Calculated properties

Compound & Space group & Case & Method & Remark & Substitution energy E_sub [eV] \\
\hline
Zr6C5O & C2/m & N substituting for C (site 1 of 3), 1 in 20 & r2SCAN+SOC & doubtful: it includes the strain energy of another functional's geometry & -1.84 \\
W2NiB2 & Immm & C substituting for B, 1 in 14 & hybrid DFT (HSE06) & doubtful: it includes the strain energy of another functional's geometry & 2.31 \\
Ta2VO6 & P42/mnm & Lu substituting for Ta, 1 in 8 & r2SCAN+D3(BJ) & not the ground state & -2.17 \\
Mg2ZrIr3 & P2/m & Ti substituting for Zr, 1 in 8 & SCAN+rVV10 & doubtful: it includes the strain energy of another functional's geometry & -0.07 \\
NbCo2Cu & Fm-3m & Ag substituting for Cu, 1 in 8 & vdW-DF-cx & doubtful: it includes the strain energy of another functional's geometry & 0.88 \\
Ca2Pd4AlGe3 & P-4m2 & In substituting for Al, 1 in 4 & DFT (PBEsol) & - & 0.60 \\
Pt2SSe2Te & No. 6 & antimony replacing tellurium (site 2 of 2), 1 in every 4 substituted & DFT (r2SCAN) & doubtful: it includes the strain energy of another functional's geometry & 0.11 \\
A15 V3Ni & - & antimony replacing nickel, 1 in every 8 substituted & r2SCAN+rVV10 & - & 0.39 \\
Rh2Al5 & P63/mmc & Ge substituting for Al (next to 6 Al and 6 Rh), 1 in 20 & DFT (PBEsol) & - & 1.43 \\
MgZn7Se2Te6 & No. 8 & copper replacing zinc (site 6 of 7), 1 in every 14 substituted & DFT (PBEsol) & doubtful: it relaxed to a cell whose proportions differ from the given one's by over 8% & 1.23 \\
Ga4Al2AsSb5 & No. 1 & indium replacing gallium (next to 4 Sb), 1 in every 12 substituted & DFT-LDA & - & 0.21 \\
WMo3P6As2 & No. 8 & tellurium replacing phosphorus (site 2 of 6), 1 in every 18 substituted & DFT (PBEsol) & - & 2.43 \\